Computed values

* nitrided SiO₂ layer on the basal faces of 4H-SiC, interstitial H (charge +1; 1.4 Å into the amorphous SiO2 from the interface at the Si face (0001) of 4H-SiC; nearest its centre are H at 0.0 Å, O at 1.0 Å and Si at 2.4 Å) in a stack: PBEsol on HSE06 geometries (remark: atoms' shifts narrowly missed their lab check; one small model of the interface) O 1s ΔBE due to the defect (initial state, single atom, r = 3.3 Å from the defect centre) 0.52 eV, Si 2p ΔBE due to the defect (initial state, single atom, r = 3.4 Å from the defect centre) 0.49 eV, defect-induced O 1s BE shift without final-state effects (one atom 3.5 Å from the defect center, lower signed value of the 2 site types there) 0.44 eV, defect-induced O 1s BE shift without final-state effects (one atom 3.5 Å from the defect center, higher signed value of the 2 site types there) 0.94 eV
* Hf₀.₅Zr₀.₅O₂/SiO₂ (IL)/Si(001), interstitial H (charge +1; 1.0 Å into the amorphous Hf0.5Zr0.5O2 from the SiO2/Hf0.5Zr0.5O2 interface nearest the channel's lower face; nearest its centre are H at 0.0 Å, O at 1.0 Å and Si at 2.2 Å) in a stack: PBEsol on HSE06 geometries (remark: atoms' shifts narrowly missed their lab check; one small model of the interface) O 1s ΔBE due to the defect (initial state, single atom, r = 3.3 Å from the defect centre) 0.64 eV, Hf 4f ΔBE due to the defect (initial state, single atom, r = 3.5 Å from the defect centre) 0.19 eV, O 1s ΔBE due to the defect (initial state, single atom, r = 3.5 Å from the defect centre) 0.20 eV, Zr 3d ΔBE due to the defect (initial state, single atom, r = 3.5 Å from the defect centre) 0.12 eV
* amorphous Al₂O₃ on an amorphous InGaZnO₄ substrate, O vacancy with 2 N in place of 2 O beside it (charge 0; 0.6 Å into the amorphous InGaZnO4 from the interface; nearest its centre are In at 1.5 Å, N at 1.8 Å and N at 1.8 Å) in a stack: PBEsol on HSE06 geometries (remark: atoms' shifts narrowly missed their lab check; one small model of the interface; includes a wider rearrangement of the stack) O 1s ΔBE due to the defect (initial state, single atom, r = 3.0 Å from the defect centre) 0.38 eV, O 1s ΔBE due to the defect (initial state, single atom, r = 3.2 Å from the defect centre) 0.01 eV, Al 2p ΔBE due to the defect (initial state, single atom, r = 3.2 Å from the defect centre) 0.03 eV, O 1s ΔBE due to the defect (initial state, single atom, r = 3.5 Å from the defect centre) 0.48 eV, Al 2p ΔBE due to the defect (initial state, single atom, r = 3.6 Å from the defect centre) 0.23 eV, O 1s ΔBE due to the defect (initial state, single atom, r = 3.6 Å from the defect centre) 0.03 eV
* monoclinic HfO₂(001) slab confined between the (001) faces of two Ti₃AlC electrodes, H on O's site (1.6 Å into the monoclinic HfO2(001) from the electrode's outer plane; nearest its centre are H at 0.0 Å, Ti at 1.8 Å and Hf at 2.0 Å) in a stack: PBEsol on r2SCAN geometries (remark: atoms' shifts narrowly missed their lab check; one small model of the interface; the stack's own moments are left out) defect-induced O 1s BE shift without final-state effects (one atom 3.7 Å from the defect center, higher signed value of the 2 site types there) 0.02 eV, C 1s ΔBE due to the defect (initial state, single atom, r = 3.7 Å from the defect centre) 0.05 eV, O 1s ΔBE due to the defect (initial state, single atom, r = 3.8 Å from the defect centre) -0.02 eV, Ti 2p ΔBE due to the defect (initial state, single atom, r = 3.8 Å from the defect centre) -0.05 eV
* (0001) Al₀.₂₅Ga₀.₇₅N capped with Al₂O₃, O vacancy (charge +2; 3.6 Å into the amorphous Al2O3 from the interface at the Ga face (0001) of Al0.25Ga0.75N; nearest its centre are Al at 2.1 Å, O at 2.2 Å and Al at 2.2 Å) in a stack: PBEsol on HSE06 geometries (remark: atoms' shifts narrowly missed their lab check; one small model of the interface; the glass has partly ordered; includes a wider rearrangement of the stack) O 1s ΔBE due to the defect (initial state, single atom, r = 3.0 Å from the defect centre) 0.63 eV, O 1s ΔBE due to the defect (initial state, single atom, r = 3.2 Å from the defect centre) -0.04 eV, O 1s ΔBE due to the defect (initial state, single atom, r = 3.3 Å from the defect centre) 0.66 eV, O 1s ΔBE due to the defect (initial state, single atom, r = 3.4 Å from the defect centre) 0.47 eV, Al 2p ΔBE due to the defect (initial state, single atom, r = 3.5 Å from the defect centre) 0.22 eV
* TiN(001)–amorphous ZrO₂–TiN(001) junction with O added at an areal density of 5.2 nm⁻², O vacancy (2.0 Å into the amorphous ZrO2 from the electrode's outer plane; nearest its centre are O at 0.4 Å, Zr at 1.9 Å and Ti at 2.0 Å) in a stack: PBEsol on r2SCAN geometries (remark: atoms' shifts narrowly missed their lab check; one small model of the interface; includes a wider rearrangement of the stack; atoms move off their sites; the defect has rebonded away from its first site) O 1s ΔBE due to the defect (initial state, single atom, r = 3.3 Å from the defect centre) 0.05 eV, N 1s ΔBE due to the defect (initial state, single atom, r = 3.3 Å from the defect centre) 0.18 eV, O 1s ΔBE due to the defect (initial state, single atom, r = 3.4 Å from the defect centre) -0.07 eV, Ti 2p ΔBE due to the defect (initial state, single atom, r = 3.4 Å from the defect centre) 0.01 eV, O 1s ΔBE due to the defect (initial state, single atom, r = 3.5 Å from the defect centre) 0.32 eV